Computed values

Crystal & Symmetry & System & Functional & Remark & Electron mobility along the c axis of a tetragonal, trigonal or hexagonal crystal [cm²/Vs] \\
\hline
ZnAl2SnAs4 & I-42m & - & PBEsol, with HSE06's band energies & not converged & 1200 \\
RbRhTe2 & P-3m1 & - & PBEsol, with HSE06's band energies & - & 200 \\
B2AsP & I-42d & carriers: electrons & PBEsol, with HSE06's band energies & not converged & 600 \\